First-principles data

At the r2SCAN level, interstitial F in 4H-SiC (P63mc) (4H polytype, charge +1) (remark: such values missed their lab check) shows a C 1s initial-state CLS (binding-energy scale, perfect-crystal reference) of one atom at a distance of 3.3 Å from the defect centre of 0.49 eV, a C 1s initial-state CLS (binding-energy scale, perfect-crystal reference) of one atom at a distance of 3.5 Å from the defect centre of 0.47 eV and a C 1s initial-state CLS (binding-energy scale, perfect-crystal reference) of one atom at a distance of 4.1 Å from the defect centre of 0.81 eV.